Computed values

According to DD-PBE0 on HSE06 geometries, an In–S defect pair (In<sub>Hf</sub>–S<sub>O</sub>) in monoclinic HfO<sub>2</sub> (charge 0, spin 1/2, on the O site with 3 Hf at a mean 2.08 Å, about C1 symmetry, nucleus: Hf with 6 O at 2.07 to 2.19 Å and 1 S at 2.46 Å, 2.46 Å from the atom with the most spin) (remark: this charge is never the stable one; the isotropic part lacks core polarization) has an isotropic component of the ¹⁷⁷Hf hyperfine tensor of -12.2 MHz and a ¹⁷⁷Hf dipolar HFC A<sub>dip</sub> (A∥ = A<sub>iso</sub> + 2A_dip) of -0.59 MHz.